ωB97M-V/SMD//B3LYP-D4 with no outer waters run on [Ba(C6H6O7)(H2O)8] in aqueous solution, distorted bicapped square antiprismatic, singlet, ligand bound by 1 alcohol OH and 1 carboxyl O, protonated at carboxyl O and coordinated alcohol O; ligand, in any protonation state: citrate finished: intrinsic atomic orbital charge on Ba = 1.81 e, intrinsic atomic orbital charge on the citrate ligand = -1.68 e, mean intrinsic atomic orbital charge per water ligand = -0.02 e, intrinsic atomic orbital charge on the most positive H = 0.431 e